crystal & space group & system & theory & result & experiment \\
\hline
BaIrBi & P213, #198 & - & DFT (r2SCAN) & D_calc 9.51 g cm⁻³; energy relative to the most stable decomposition products 257 meV/atom; E_coh 4.29 eV per atom; DOS(E_F) 0.23 per eV per atom & - \\
Rb2PbO2 & P-1, #2 & - & r2SCAN+rVV10 & D_calc 5.59 g cm⁻³; energy relative to the most stable decomposition products -12 meV/atom; E_coh 3.50 eV per atom & - \\
NbMo2ReTe8 & Pmm2, #25 & - & rev-vdW-DF2 & D_calc 8.07 g cm⁻³; energy relative to the most stable decomposition products 13 meV/atom & - \\
ice XIc (water) & - & - & r2SCAN+rVV10 & D_calc 1.01 g cm⁻³; energy relative to the most stable decomposition products -344 meV/atom; E_coh 3.56 eV per atom & H2O (hexagonal, P63/mmc): cohesive energy = 3.3365 eV per atom (0 K); H2O (ice, P63/mmc): density = 917 kg/m³ (273 K) \\
Rh2GaAs & Pmc21, #26 & - & DFT (r2SCAN) & D_calc 9.52 g cm⁻³; E_coh 4.73 eV per atom; DOS(E_F) 0.47 per eV per atom & - \\
Ca2BN2Cl & R-3m, #166 & - & DFT (r2SCAN) & D_calc 2.44 g cm⁻³; energy relative to the most stable decomposition products -48 meV/atom; E_coh 5.29 eV per atom & Ca2BN2Cl (orthorhombic): density = 2.523 g/cm³ (from X-ray cell) \\
AuTe2Br & Cmcm, #63 & - & r2SCAN+rVV10 & D_calc 7.77 g cm⁻³; E_coh 2.80 eV per atom; DOS(E_F) 0.077 per eV per atom & - \\
PtZrSe4 & P2/c, #13 & - & r2SCAN+rVV10 & D_calc 7.01 g cm⁻³; energy relative to the most stable decomposition products 82 meV/atom; E_coh 4.74 eV per atom & - \\
antiperovskite Fe3RhN & Pm-3m & - & DFT (r2SCAN) & D_calc 8.36 g cm⁻³; energy relative to the most stable decomposition products 38 meV/atom; E_coh 4.98 eV per atom; DOS(E_F) 0.61 per eV per atom & - \\
NaMgSb & P4/nmm, #129 & - & DFT (r2SCAN) & D_calc 3.43 g cm⁻³; energy relative to the most stable decomposition products -119 meV/atom; E_coh 2.44 eV per atom & - \\
otavite (CdCO3) & R-3c & - & DFT (r2SCAN) & D_calc 4.98 g cm⁻³; energy relative to the most stable decomposition products -186 meV/atom; E_coh 4.95 eV per atom & density = 5.0265 g/cm³ (calcite type (otavite), 299 K, X-ray diffraction) \\
AlHfTe & P4/nmm, #129 & - & r2SCAN+rVV10 & D_calc 8.51 g cm⁻³; energy relative to the most stable decomposition products 190 meV/atom; E_coh 4.88 eV per atom; DOS(E_F) 0.46 per eV per atom & - \\
LiFe2P2 & I4/mmm, #139 & - & DFT (r2SCAN) & D_calc 4.76 g cm⁻³; energy relative to the most stable decomposition products 66 meV/atom; E_coh 4.01 eV per atom; DOS(E_F) 0.33 per eV per atom & - \\
Li5Bi6 & Immm, #71 & - & r2SCAN+rVV10 & D_calc 7.83 g cm⁻³; energy relative to the most stable decomposition products 37 meV/atom; E_coh 2.47 eV per atom; DOS(E_F) 0.37 per eV per atom & - \\
ScTiH4 & P4/mmm, #123 & - & DFT (r2SCAN) & D_calc 3.31 g cm⁻³; energy relative to the most stable decomposition products -4 meV/atom; E_coh 3.66 eV per atom; DOS(E_F) 0.07 per eV per atom & - \\
stannous chloride & P-3m1, #164 & nonmagnetic calculation & r2SCAN+rVV10 & D_calc 3.55 g cm⁻³; E_coh 3.15 eV per atom & SnCl2 (Pnma): density = 3.95 g/cm³ (given as specific gravity), cohesive energy = 207.9 kcal/mol (atomization energy from thermochemical data) \\
Sc3Ru3GeAs2 & P-62m, #189 & - & DFT (r2SCAN) & D_calc 7.55 g cm⁻³; energy relative to the most stable decomposition products -54 meV/atom; E_coh 5.56 eV per atom; DOS(E_F) 0.27 per eV per atom & - \\
Ra2SmTaO6 & Fm-3m, #225 & - & DFT (r2SCAN) & D_calc 9.07 g cm⁻³; energy relative to the most stable decomposition products -74 meV/atom & - \\
LiCu2VSe4 & P-42m & - & DFT (r2SCAN) & D_calc 4.36 g cm⁻³; energy relative to the most stable decomposition products 3 meV/atom; E_coh 3.78 eV per atom & - \\
TlBiO2 & Pmm2, #25 & - & DFT (r2SCAN) & D_calc 8.84 g cm⁻³; energy relative to the most stable decomposition products 98 meV/atom; E_coh 3.49 eV per atom & - \\
Ca5Ga2As6 & Pbam, #55 & - & DFT (r2SCAN) & D_calc 4.23 g cm⁻³; energy relative to the most stable decomposition products -16 meV/atom; E_coh 3.69 eV per atom & density = 4.11 g/cm³ (orthorhombic, directly measured) \\
potassium tetraselenotungstate & Pnma, #62 & - & r2SCAN+rVV10 & D_calc 4.45 g cm⁻³; energy relative to the most stable decomposition products -48 meV/atom; E_coh 3.95 eV per atom & - \\
ScSI & Pmmn, #59 & - & r2SCAN+D4 & D_calc 3.77 g cm⁻³; energy relative to the most stable decomposition products -13 meV/atom & - \\
Rb2RhH7 & Fmm2 & - & DFT (r2SCAN) & D_calc 2.83 g cm⁻³; energy relative to the most stable decomposition products 5 meV/atom; E_coh 2.63 eV per atom & - \\
K3CuW2O8 & C2/c & no spin & DFT (r2SCAN) & D_calc 4.55 g cm⁻³; E_coh 5.30 eV per atom & - \\
LiCaSb & Pnma, #62 & - & DFT (r2SCAN) & D_calc 3.80 g cm⁻³; energy relative to the most stable decomposition products -94 meV/atom; E_coh 3.18 eV per atom & - \\
BI3 & P63/m & - & r2SCAN+rVV10 & D_calc 4.28 g cm⁻³; E_coh 2.73 eV per atom & density = 3.96 g/cm³ (298 K), cohesive energy = 2.38 eV per atom (heats of formation) \\
CaNi2GeP & I4mm & - & DFT (r2SCAN) & D_calc 5.69 g cm⁻³; energy relative to the most stable decomposition products -8 meV/atom; E_coh 4.48 eV per atom; DOS(E_F) 0.59 per eV per atom & - \\
Ba2TiOF6 & Cc, #9 & - & DFT (PBEsol) & D_calc 4.99 g cm⁻³ & - \\
BaSr & Fd-3m, #227 & - & DFT (r2SCAN) & D_calc 3.10 g cm⁻³; E_coh 1.91 eV per atom & - \\
brannerite-type CdV2O6 & C2/m & - & r2SCAN+rVV10 & D_calc 4.89 g cm⁻³; energy relative to the most stable decomposition products -25 meV/atom; E_coh 5.49 eV per atom & density = 4280 kg/m³ \\
KNb2S4 & P-6m2, #187 & - & r2SCAN+rVV10 & D_calc 3.75 g cm⁻³; energy relative to the most stable decomposition products 7 meV/atom; E_coh 5.28 eV per atom; DOS(E_F) 0.28 per eV per atom & - \\